DFT results

[LAK on r²SCAN geometries] amorphous Ga-Zn oxide (Ga:Zn = 5:1), Ga atom (with a share of the trapped electrons; neighbours O at 1.92, 1.95 and 2.04 Å; nearest metal Ga at 2.52 Å; 1.59 Å from the defect) at an O vacancy (charge 0; the missing O was bonded to 2 Ga and 1 Zn; nearest metals Ga at 1.2 Å, Ga at 1.6 Å, Zn at 2.5 Å, Ga at 3.1 Å and Ga at 3.3 Å) (remark: such values missed their lab check; a learned potential made the glass): nuclear quadrupole coupling constant C_Q of ⁷¹Ga = -27.6 MHz, quadrupolar asymmetry = 0.46
[r²SCAN] amorphous In-Ga oxide (In:Ga = 1:5), Ga atom (bonded to 5 O; 4.00 Å from the defect) at an O vacancy with one H 3.2 Å away (charge -1; as H on metal; the missing O was bonded to 3 Ga; the metals nearest to the vacant site are Ga at 1.6 Å, In at 1.8 Å, Ga at 2.1 Å, Ga at 3.1 Å and Ga at 3.4 Å) (remark: such values missed their lab check; a learned potential made the glass; metals trap two of the electrons, and in HSE06 such forms are almost never as stable as charge +1; the sign means little, as η is near 1): nuclear quadrupole coupling constant C_Q of ⁷¹Ga = -12.3 MHz, quadrupolar asymmetry = 0.94
[HSE06 on r²SCAN geometries] amorphous Ga-Zn oxide (Ga:Zn = 2:1), Ga atom (bonded to 4 O; 3.01 Å from the defect) at interstitial H (charge -1; as a hydroxyl; nearest metals Ga at 2.5 Å, Zn at 2.5 Å, Zn at 2.5 Å, Ga at 3.0 Å and Ga at 3.0 Å) (remark: such values missed their lab check; a learned potential made the glass; metals trap two of the electrons; includes a lasting rearrangement of the glass): nuclear quadrupole coupling constant C_Q of ⁷¹Ga = -14.3 MHz
[r²SCAN] amorphous In-Ga-Zn oxide (In:Ga:Zn = 2:3:1), Ga atom (neighbours O at 1.85, 1.87, 2.11 and 2.16 Å; H at 1.60 Å; nearest metal Ga at 3.30 Å; 1.6 Å from the defect) at an O vacancy holding one H (charge +1; as H on metal; the missing O was bonded to 2 In and 2 Ga; nearest metals Ga at 1.9 Å, Ga at 2.4 Å, In at 2.4 Å, In at 2.8 Å and In at 3.4 Å) (remark: such values missed their lab check; a learned potential made the glass): nuclear quadrupole coupling constant C_Q of ⁷¹Ga = -26.3 MHz, quadrupolar asymmetry = 0.81
[r²SCAN] indium gallium oxide (amorphous, 1 In per 2 Ga), Ga atom (bonded to 4 O; 3.80 Å from the defect) at an O vacancy holding two H (charge +2; as one H on metal and a hydroxyl; the missing O was bonded to 1 In and 2 Ga; nearest metals Ga at 1.9 Å, In at 2.2 Å, Ga at 2.5 Å, Ga at 2.8 Å and Ga at 3.6 Å) (remark: such values missed their lab check; a learned potential made the glass): nuclear quadrupole coupling constant C_Q of ⁷¹Ga = 20.5 MHz, quadrupolar asymmetry = 0.57
[r²SCAN] amorphous In-Ga oxide (In:Ga = 1:1), Ga atom (neighbours O at 1.82, 1.84 and 1.89 Å; H at 1.58 Å; nearest metal Ga at 2.98 Å; 1.58 Å from the defect) at an O vacancy holding two H (charge +2; as one H on metal and a hydroxyl; the missing O was bonded to 2 In and 1 Ga; nearest metals Ga at 1.8 Å, In at 2.3 Å, In at 2.9 Å, In at 3.7 Å and Ga at 3.7 Å) (remark: such values missed their lab check; a learned potential made the glass): nuclear quadrupole coupling constant C_Q of ⁷¹Ga = -17.9 MHz, quadrupolar asymmetry = 0.78
[HSE06 on r²SCAN geometries] amorphous form of Ga2O3, Ga atom (bonded to 4 O; 3.42 Å from the defect) at interstitial H (charge +1; as a hydroxyl; nearest metals Ga at 2.5 Å, Ga at 2.5 Å, Ga at 2.6 Å, Ga at 2.8 Å and Ga at 2.8 Å) (remark: such values missed their lab check; a learned potential made the glass): nuclear quadrupole coupling constant C_Q of ⁷¹Ga = -13.2 MHz
[LAK on r²SCAN geometries] amorphous InGaZnO4, Ga atom (bonded to 5 O; to 4 O without the defect; 3.53 Å from the defect) at interstitial H (charge +1; as a hydroxyl; nearest metals Ga at 2.3 Å, In at 2.5 Å, Zn at 2.5 Å, In at 2.8 Å and In at 3.4 Å) (remark: such values missed their lab check; a learned potential made the glass; includes a lasting rearrangement of the glass): nuclear quadrupole coupling constant C_Q of ⁷¹Ga = 12.3 MHz